rev-vdW-DF2 predicts that a single H atom bound to the Al/Ni-terminated NiAl(110) slab already bearing 3.2 I adatoms per nm² (periodic surface cell of 0.94 square nanometres) has a shortest interfacial H–Ni bond, adsorbate H to surface Ni of 1.70 angstrom and a shortest interfacial H–Al bond, adsorbate H to surface Al of 2.00 angstrom.